Calculated properties

Within GGA-PBEsol, Mn solute at the Σ9 (221)[1-10] STGB in fcc Cu (sitting substitutionally on Cu positions, solute excess counted as 5.21 solute atoms per nm²) is found to have a magnetic moment of the Mn impurity of 3.45 μB.